DFT results

## Zr2Se3Te (Cm), +1% biaxial strain in the (100) plane, other dimensions held
r2SCAN+D3(BJ) results
average distance from each atom to its closest neighbor: 2.726 Å
minimum distance from Zr to its nearest neighbors: 2.678 Å
maximum first-shell bond length around zirconium: 2.915 Å

## HfVSe4 (No. 164)
PBE+D3(BJ) results
magnetization M: 0.18 μ_B/atom